Q: What does r²SCAN give for a BiSO$_{3}$F(010) slab (No. 11) (7.1 Å thick film)?
A: The EA is 2.9 eV.

Task: estimate the HSE result for the (11-20) surface of FrNbF6 (R-3) (8.1 Å film).
Answer: EA 3.5 eV

Q: What does r²SCAN give for a SnSrRb$_{2}$Te$_{4}$(001) slab (No. 121) (19.9 Å thick film)?
A: The EA is 4.1 eV.

Q: What does r²SCAN+rVV10 give for the (110) surface of CoCrO$_{4}$ (cobalt(II) chromate) (No. 63) (4.5 Å thick film)?
A: The EA is 6.0 eV.

Task: estimate the HSE06+D3(BJ) result for a two-dimensional (2D) nanosheet of Bi$_{2}$ZnF$_{12}$ (No. 2) (layer number N = 1).
Answer: EA 7.6 eV

Task: estimate the vdW-DF2 result for a Ga$_{2}$BN$_{3}$(100) slab (No. 44) (5.9 Å thick film).
Answer: EA 3.9 eV

Q: What does HSE give for a tetragonal sodium tetrahydroborate(001) slab (No. 137) (11.6 Å thick film)?
A: The EA is 0.7 eV.

Q: What does HSE give for a two-dimensional (2D) nanosheet of AlB$_{2}$N$_{3}$ (No. 193) (layer number N = 1)?
A: The EA is 1.3 eV.

Task: estimate the GGA-PBEsol result for an ordered ZnS$_{0.25}$Se$_{0.75}$(11$\bar{2}$0) slab (No. 156) (9.8 Å thick film).
Answer: EA 3.7 eV

Q: What does LDA give for a BeMgSe$_{2}$(110) slab (No. 122) (6.0 Å thick film)?
A: The EA is 3.7 eV.

Task: estimate the HSE06+D3(BJ) result for a two-dimensional (2D) nanosheet of TiCl$_{3}$ (titanium(III) chloride) (No. 15) (layer number N = 1) (remark: doubtful: this k-mesh is coarse for a metal).
Answer: EA 4.5 eV

Q: What does r²SCAN+D3(BJ) give for a TaYN$_{2}$O(010) slab (No. 26) (18.4 Å thick film)?
A: The EA is 2.6 eV.